Within r2SCAN meta-GGA, orthorhombic CoH<sub>4</sub>Sc (Cmcm, #63) is found to have a magnetization M of 0.00 μB per atom. Within r2SCAN meta-GGA, cubic Be<sub>2</sub>W (Fd-3m, #227) is found to have a magnetization M of 0.00 μB per atom. Within r2SCAN+rVV10, orthorhombic BaFe<sub>2</sub>O<sub>5</sub>Sr (I222, #23) is found to have a magnetization M of 0.00 μB per atom. orthorhombic LaPd<sub>3</sub>Pt<sub>2</sub> (Imm2, #44) was studied in r2SCAN meta-GGA, where its magnetization M equals 0.00 μB per atom. Within r2SCAN meta-GGA, SrGe(BO3)2 (P21/c) is found to have a magnetization M of 0.00 μB per atom. Within r2SCAN meta-GGA, tetragonal CrCs<sub>2</sub>H<sub>5</sub> (P4/mmm, #123) is found to have a magnetization M of 0.00 μB per atom. Within r2SCAN+rVV10, monoclinic AlCsI<sub>4</sub> (P2<sub>1</sub>/m, #11) is found to have a magnetization M of 0.00 μB per atom. Within r2SCAN+rVV10, monoclinic I<sub>4</sub>Po (C2/c, #15) is found to have a magnetization M of 0.00 μB per atom.